Simulation summary

gaseous Hf(NCO)3, name: tris(isocyanato)hafnium by binary-encounter-Bethe (BEB) theory on Hartree-Fock orbitals with an ωB97M-V threshold (remark: not checked against measurements; Hartree-Fock's electronic state may differ from DFT's) -> peak total electron-impact ionization cross section 15.5 Å², electron energy at the peak of the ionization cross section 91 eV
gaseous Mo(SiH3)F5, name: pentafluoro(silyl)molybdenum by binary-encounter-Bethe (BEB) theory on Hartree-Fock orbitals with an ωB97M-V threshold (remark: not checked against measurements; Hartree-Fock's electronic state may differ from DFT's) -> peak total electron-impact ionization cross section 11.6 Å², electron energy at the peak of the ionization cross section 106 eV
gaseous SnCl(OH)3, name: chlorotrihydroxotin by binary-encounter-Bethe (BEB) theory on Hartree-Fock orbitals with an ωB97M-V threshold (remark: not checked against measurements) -> peak total electron-impact ionization cross section 11.0 Å², electron energy at the peak of the ionization cross section 84 eV
gaseous HfCl2(NEt2), name: dichloro(diethylamido)hafnium by binary-encounter-Bethe (BEB) theory on Hartree-Fock orbitals with an ωB97M-V threshold (remark: not checked against measurements; Hartree-Fock's electronic state may differ from DFT's) -> peak total electron-impact ionization cross section 22.7 Å², electron energy at the peak of the ionization cross section 73 eV
gaseous Hf(SiCl3)Cl3, name: trichloro(trichlorosilyl)hafnium by binary-encounter-Bethe (BEB) theory on Hartree-Fock orbitals with an ωB97M-V threshold (remark: not checked against measurements; Hartree-Fock's electronic state may differ from DFT's) -> peak total electron-impact ionization cross section 23.5 Å², electron energy at the peak of the ionization cross section 72 eV
gaseous CH2=CMeCOOMe, name: methyl methacrylate by binary-encounter-Bethe (BEB) theory on Hartree-Fock orbitals with an ωB97M-V threshold -> peak total electron-impact ionization cross section 13.7 Å²
gaseous GeOBr, name: bromooxogermanium by binary-encounter-Bethe (BEB) theory on Hartree-Fock orbitals with an ωB97M-V threshold (remark: not checked against measurements; its ionization threshold is unsure) -> peak total electron-impact ionization cross section 8.03 Å², electron energy at the peak of the ionization cross section 68 eV
gaseous Ti(OiPr)3, name: triisopropoxotitanium by binary-encounter-Bethe (BEB) theory on Hartree-Fock orbitals with an ωB97M-V threshold (remark: not checked against measurements; Hartree-Fock's electronic state may differ from DFT's) -> peak total electron-impact ionization cross section 31.1 Å², electron energy at the peak of the ionization cross section 82 eV
gaseous Ni(O2CH), name: (formato)nickel by binary-encounter-Bethe (BEB) theory on Hartree-Fock orbitals with an ωB97M-V threshold (remark: not checked against measurements; Hartree-Fock's electronic state may differ from DFT's) -> peak total electron-impact ionization cross section 7.87 Å², electron energy at the peak of the ionization cross section 111 eV
gaseous SiF, name: fluorosilylidyne radical by binary-encounter-Bethe (BEB) theory on Hartree-Fock orbitals with an ωB97M-V threshold -> peak total electron-impact ionization cross section 4.51 Å²
gaseous W(tBu)Cl5, name: (tert-butyl)pentachlorotungsten by binary-encounter-Bethe (BEB) theory on Hartree-Fock orbitals with an ωB97M-V threshold (remark: not checked against measurements; Hartree-Fock's electronic state may differ from DFT's) -> peak total electron-impact ionization cross section 29.1 Å², electron energy at the peak of the ionization cross section 74 eV
gaseous RuH(CO)3, name: tricarbonylhydridoruthenium by binary-encounter-Bethe (BEB) theory on Hartree-Fock orbitals with an ωB97M-V threshold (remark: not checked against measurements; Hartree-Fock's electronic state may differ from DFT's) -> peak total electron-impact ionization cross section 13.0 Å², electron energy at the peak of the ionization cross section 90 eV
gaseous Cu(OH)(Me-amd), name: (N,N'-dimethylacetamidinato)(hydroxo)copper by binary-encounter-Bethe (BEB) theory on Hartree-Fock orbitals with an ωB97M-V threshold (remark: not checked against measurements; Hartree-Fock's electronic state may differ from DFT's) -> peak total electron-impact ionization cross section 17.7 Å², electron energy at the peak of the ionization cross section 86 eV
gaseous Si(OH)3(OMe), name: trihydroxy(methoxy)silane by binary-encounter-Bethe (BEB) theory on Hartree-Fock orbitals with an ωB97M-V threshold (remark: not checked against measurements) -> peak total electron-impact ionization cross section 11.5 Å², electron energy at the peak of the ionization cross section 92 eV
gaseous GaMe2(NMe2), name: (dimethylamido)dimethylgallium by binary-encounter-Bethe (BEB) theory on Hartree-Fock orbitals with an ωB97M-V threshold (remark: not checked against measurements) -> peak total electron-impact ionization cross section 16.9 Å², electron energy at the peak of the ionization cross section 75 eV
gaseous Me-amd, name: the neutral radical of the N,N'-dimethylacetamidinato ligand by binary-encounter-Bethe (BEB) theory on Hartree-Fock orbitals with an ωB97M-V threshold -> peak total electron-impact ionization cross section 13.5 Å²